We ran HSE06 on r²SCAN+rVV10 geometries on Re-doped 2H-WSe2 (P63/mmc, 12.5% of W sites substituted, 2.0×10²¹ cm⁻³) (layered bulk, q = 0 dopants in a periodic supercell, cell fixed at the host r2SCAN+rVV10 lattice, dopant site mm2, spin-orbit coupling not included) (remark: not checked against measurements; another form is close in energy, and other methods may prefer it; unreliable, as the coarse k-mesh may polarize the carriers falsely; its carriers are neither clearly free nor bound) and found that its exchange splitting of the valence band maximum (minority minus majority spin) is 0.053 eV.